compound	space group	system	functional	result
milotaite (PdSbSe)	-	-	DFT (r2SCAN)	plasma frequency ω_p 2.9 eV; rms Fermi velocity 0.36 ×10⁶ m/s; sum of the spin-up and spin-down DOS at the Fermi energy 0.54 per eV per atom; electron–phonon mass-enhancement parameter λ 0.43; transport electron-phonon coupling constant 0.42; phonon energy at 50% of the integrated transport EPC strength λ_tr 15 meV
orthorhombic MgCaBaAsP	Cmc2_1	-	r2SCAN+rVV10 and r2SCAN	averaged LO-phonon energy E_LO 28 meV
monoclinic AgOCN	P2_1/m	electrons in the conduction band	HSE06+SOC	maximum PF/τ at 300 K with a Seebeck coefficient of at least 100 μV/K in magnitude 9.6 ×10¹⁰ W/(m K² s)
LiTaO2	P63/mmc	at 600 K	DFT (r2SCAN)	median group velocity of heat-carrying phonons along the direction of lowest thermal conductivity 3.4 km s⁻¹; median relaxation time of heat-carrying phonons along the lowest-κ direction 18 ps